{"formula": "(Y, Ta):HfO2, antipolar orthorhombic Pbca, Y/(all cations) = 12.5%, Ta/(all cations) = 12.5%", "case": "stress-free, one quasi-random Hf24Y4Ta4O64 cell", "xc": "PBEsol", "remark": "not checked against measurements", "energy relative to the polar Pca21 phase [meV per formula unit]": -13.3}
{"formula": "substitutional S on the Ru site at the Σ5(310)[001] symmetric tilt grain boundary of CsCl-type RuAl", "case": "1.18 solute atoms per nm²", "xc": "PBEsol", "remark": "not checked against measurements", "segregation energy from the same sort of site in bulk RuAl (negative if bound) (most stable site) [eV]": -2.45}
{"formula": "TaCl5 precursor or reactant on an unpassivated monoclinic ZrO2(-111) surface", "case": "coverage 0.75 per nm², intact", "xc": "HSE06-D3//r2SCAN+rVV10", "remark": "not checked against measurements", "adsorption energy (negative if bound) [eV]": -3.78}
{"formula": "capacitor stack at 0 V (film: wurtzite AlN (0001), both electrodes: Zr-terminated ZrB2 (0001))", "case": "8 cation planes thick, AlB2-type ZrB2 strained to fit the film, abrupt single-domain model", "xc": "PBEsol with a finer k-mesh on r2SCAN+rVV10 geometries", "remark": "the same calculation in HSE06 missed its lab check", "electron barrier (interface that the polarization points away from) [eV]": 0.36, "electron barrier (interface that the polarization points toward) [eV]": 2.44, "hole barrier (interface that the polarization points away from) [eV]": 3.92, "hole barrier (interface that the polarization points toward) [eV]": 1.84}
{"formula": "scandium digermanide", "sg": "Cmcm, No. 63", "case": "(100) top surface, current along [001], single crystal with fully diffuse surfaces", "xc": "r2SCAN + a Boltzmann size-effect model", "remark": "not checked against measurements; its bulk resistivity comes from a calculation that missed its lab check", "thin-film resistivity at 295 K (5 nm thick) [μΩ cm]": 23.6, "thin-film resistivity at 295 K (10 nm thick) [μΩ cm]": 18.4, "thin-film resistivity at 295 K (20 nm thick) [μΩ cm]": 15.8}
{"formula": "Mo(110) with 0.9 O per nm² on its terrace", "case": "etch step *MoO + *O → MoO2(g) (the Mo is an adatom, and takes O from the terrace), 1.12 nm² cell", "xc": "rev-vdW-DF2//r2SCAN+rVV10", "remark": "not checked against measurements; its electronic state is in doubt; other bonds change too; the open-shell product is less sure", "reaction energy (to the separated products) [eV]": 6.30, "desorption energy of the gaseous product [eV]": 6.22}
{"formula": "Pd2Ta", "sg": "Immm, No. 71", "case": "r2SCAN structure, axes a < b < c", "xc": "r2SCAN with spin–orbit coupling + Boltzmann transport with a constant mean free path", "remark": "not checked against measurements", "transverse orbital magnetoresistance Δρ/ρ (averaged over three axes, with field times mean free path at 100 T nm) [%]": 0.36, "transverse orbital magnetoresistance Δρ/ρ (averaged over three axes, with field times mean free path at 1000 T nm) [%]": 16, "longitudinal orbital magnetoresistance Δρ/ρ (averaged over three axes, with field times mean free path at 100 T nm) [%]": 0.33, "longitudinal orbital magnetoresistance Δρ/ρ (averaged over three axes, with field times mean free path at 1000 T nm) [%]": 12}
{"formula": "Al(C2H5)2F adsorbed on Al-terminated Al3Ti(110)", "xc": "r2SCAN+rVV10//rev-vdW-DF2", "remark": "the same calculation in rev-vdW-DF2 missed its lab check; some starts fell apart, so it may be short-lived", "adsorption energy (negative if bound) [eV]": -1.54, "formation energy (against Al(s), CH4(g), HF(g) and H2(g)) [eV]": 0.28}
{"formula": "α-alumina", "case": "point defect V_O, charge +2", "xc": "r2SCAN", "remark": "such values missed their lab check", "initial-state O 1s binding-energy shift from the perfect crystal (one atom 2.9 Å from the defect's centre) [eV]": 0.86}
{"formula": "amorphous SiO2 with 4.1 OH per 100 Å² of surface", "case": "reaction O-H* + Hf(NMe2)4 → O-Hf(NMe2)3* + HNMe2 (Hf(NMe2)4 = tetrakis(dimethylamido)hafnium) at a full inhibitor layer of benzotriazole (bound by benzotriazole + OH* → C6H4N3* + H2O; 2.1 per nm²), less one molecule per cell,, 1.45 nm² cell, gas at 10 Pa", "xc": "transition-state theory on ωB97M-V//r2SCAN+rVV10", "remark": "not checked against measurements; one patch of a glass that a learned potential made; the reference layer relaxed to a lower form; the slab has a lower form; with estimated vibrations", "log10 of the rate constant of the reaction from the adsorbed state in s⁻¹ (250 °C)": 9.3}
{"formula": "pristine W(110)", "case": "reaction HfCp(NMe2)3 → C11H22HfN3* + H* (by C-H scission; HfCp(NMe2)3 = (cyclopentadienyl)tris(dimethylamido)hafnium) at a full inhibitor layer of butyl(dimethylamino)dimethylsilane (bound by SiMe2(nBu)(NMe2) → SiC8H20N* + ½ H2; 2.0 per nm²), less one molecule per cell,, 1.48 nm² cell, gas at 10 Pa", "xc": "transition-state theory on rev-vdW-DF2//r2SCAN+rVV10", "remark": "not checked against measurements; assumes that the H is carried off; from a constrained structure, not a true saddle; the top may be a constrained point on the way into the layer; with estimated vibrations", "log10 of the net rate per site in s⁻¹, ignoring competing reactions (150 °C)": 1.8, "log10 of the net rate per site in s⁻¹, ignoring competing reactions (250 °C)": 0.2, "log10 of the net rate per site in s⁻¹, ignoring competing reactions (350 °C)": -0.9}
{"formula": "AlTiN2", "sg": "I41/amd, No. 141", "case": "Pt–vacancy pair moving on the N sublattice, an ordered alloy", "xc": "r2SCAN", "remark": "not checked against measurements; activation energies built on it missed their lab check", "migration barrier (within the (001) plane) [eV]": 4.00, "upper bound on the migration barrier (in all three dimensions) [eV]": 4.10, "top of the highest hop in which the guest moves (above the lowest guest-vacancy pair) [eV]": 1.74}
{"formula": "V_O with added H near the a-SiO2/a-InGaZnO4 interface (model 2)", "case": "6.6 Å into the amorphous InGaZnO4 from interface 1", "xc": "HISS", "remark": "one site in one model; shallow levels aren't counted; the passivant doesn't stay bonded at the defect; includes a wider rearrangement of the stack; its depth differs with its charge", "stable charge across the gap of amorphous InGaZnO4 [e]": 3}
{"formula": "P21/c Hf0.5Zr0.5O2 with 6.25% of the cations replaced by Er, charge-balanced by O vacancies at 1.56% site concentration", "case": "clamped to the polar phase's (001) plane at +2% biaxial strain, in its own lowest orientation, one quasi-random Hf15Zr15Er2O63 cell", "xc": "r2SCAN+rVV10", "density [g/cm³]": 7.944, "effective polar phonon frequency [cm-1]": 345}
{"formula": "Si(111) with one H on each top Si atom", "case": "etch step (*Si)3SiH + HCl(g) → (*Si)2SiHCl + *SiH (HCl breaking the Si-Si back bond), 1.15 nm² cell", "xc": "transition-state theory on r2SCAN+rVV10", "remark": "this method missed its lab check on barriers", "log10 of the rate of crossing the barrier in s⁻¹ (from the gas at 1 Torr, per free site, 25 °C)": -23.9, "log10 of the rate of crossing the barrier in s⁻¹ (from the gas at 1 Torr, per free site, 250 °C)": -12.3, "log10 of the rate of crossing the barrier in s⁻¹ (from the gas at 1 Torr, per free site, 600 °C)": -5.9, "log10 of the rate constant of crossing the barrier in s⁻¹ (from the adsorbed state, 25 °C)": -16.7}
{"formula": "beta-silicon nitride", "case": "point defect N_Si, charge -2, spin 1/2, about C1 symmetry, nucleus: N with 1 N at 1.42 Å and 2 Si at 1.75 to 1.78 Å, 1.42 Å from the atom with the most spin", "xc": "DD-PBE0 on HSE06 geometries", "isotropic ¹⁴N hyperfine coupling a [MHz]": 1.49, "axial ¹⁴N hyperfine coupling b (A∥ = a + 2b) [MHz]": 7.53, "quadrupole coupling eQVzz/h of ¹⁴N [MHz]": 4.15, "net spin on the atom (in its Voronoi cell) [electrons]": 0.139}
{"formula": "amorphous In-Ga oxide (In:Ga = 1:1)", "case": "O atom (bonded to 1 In and 3 Ga; 3.75 Å from the defect) at interstitial H (charge +1; as a hydroxyl; nearest metals In at 2.7 Å, In at 2.7 Å, In at 2.7 Å, Ga at 3.0 Å and In at 3.3 Å)", "xc": "HSE06 on r2SCAN geometries", "remark": "such values missed their lab check; a learned potential made the glass", "quadrupole coupling C_Q of ¹⁷O [MHz]": -3.50}
{"formula": "β-gallium oxide", "sg": "C2/m, No. 12", "case": "point defect Mg_Ga, octahedral Ga site, charge -1, no free-carrier scattering, averaged over directions", "xc": "r2SCAN + T-matrix and Boltzmann transport", "remark": "this method missed its lab check on dopants that give free carriers; the defect's scattering is probably a little low", "lattice thermal conductivity at 300 K (1e17 defects/cm³) [W/(m K)]": 18.7, "lattice thermal conductivity at 300 K (1e18 defects/cm³) [W/(m K)]": 18.7, "lattice thermal conductivity at 300 K (1e19 defects/cm³) [W/(m K)]": 18.6, "lattice thermal conductivity at 300 K (1e20 defects/cm³) [W/(m K)]": 17.9, "lattice thermal conductivity at 300 K (1e21 defects/cm³) [W/(m K)]": 14.0}
{"formula": "gaseous SiF2", "case": "name: silicon difluoride", "xc": "binary-encounter-Bethe (BEB) theory on Hartree-Fock orbitals with an ωB97M-V threshold", "remark": "not checked against measurements", "electron-impact ionization rate coefficient (Maxwellian electrons, kT = 2 eV) [m³/s]": 6.3e-17, "electron-impact ionization rate coefficient (Maxwellian electrons, kT = 3 eV) [m³/s]": 5.7e-16, "electron-impact ionization rate coefficient (Maxwellian electrons, kT = 5 eV) [m³/s]": 4.1e-15, "electron-impact ionization rate coefficient (Maxwellian electrons, kT = 10 eV) [m³/s]": 2.4e-14}
{"formula": "the intermediate in the aqueous cleavage of the Si-H bond of Si(SiH3)3-H (a cluster model of silicon) by F⁻ with NH4⁺", "case": "3 further explicit waters, etchant at 1 mol/L, its parts already together, associative path; at this point: adduct", "xc": "ωB97M-V/SMD//B3LYP-D4", "Si-H Wiberg bond order (bond to the leaving group)": 0.91, "intrinsic atomic orbital charge on the central Si [e]": 0.34, "intrinsic atomic orbital charge on the leaving H [e]": -0.14, "Si-F Wiberg bond order (new bond)": 0.25}
{"formula": "Pt adatom on freestanding pristine h-BN monolayer, biaxially stretched by 6%", "xc": "RPBE on r2SCAN+rVV10 geometries", "remark": "the same calculation in r2SCAN+rVV10 missed its lab check", "binding energy (at its deepest site, against the free atom, positive if bound) [eV]": 1.47, "energy relative to the free atom (at the transition state for passing through) [eV]": 2.49}
{"formula": "Co_3/β-Mo2N(001) (bare surface)", "case": "lowest form found, unreacted with the surface", "xc": "RPBE", "remark": "the same calculation in r2SCAN+rVV10 missed its lab check; rests on an intact structure that is metastable against reacting with the surface; its magnetic state differs between methods", "binding energy per atom against isolated adatoms (positive if bound) [eV]": 0.19, "energy to detach one atom as an isolated adatom [eV]": 0.60, "energy per atom relative to the bulk metal [eV]": 0.97, "binding energy per atom against free atoms (positive if bound) [eV]": 3.38}
{"formula": "4H-silicon carbide", "case": "Cl_C-V_C associate, 4H polytype, charge +2, spin 1/2, on the quasi-cubic site of C and the quasi-cubic site of C, about C1 symmetry, nucleus: C with 4 Si at 1.88 to 2.01 Å, 4.62 Å from the atom with the most spin", "xc": "HSE06", "isotropic ¹³C hyperfine coupling a [MHz]": 42.7, "axial ¹³C hyperfine coupling b (A∥ = a + 2b) [MHz]": 5.27, "net spin on the atom (in its Voronoi cell) [electrons]": 0.055, "net s spin on the atom (in its PAW sphere) [electrons]": 0.007, "net p spin on the atom (in its PAW sphere) [electrons]": 0.030}
{"formula": "SiMe3(NMe2) adsorbed on bare GaAs(110)", "case": "coverage 0.74 per nm², intact", "xc": "r2SCAN+rVV10", "net Bader charge on the adsorbate [e]": 0.07, "vacuum level shift on adsorption [eV]": -1.01}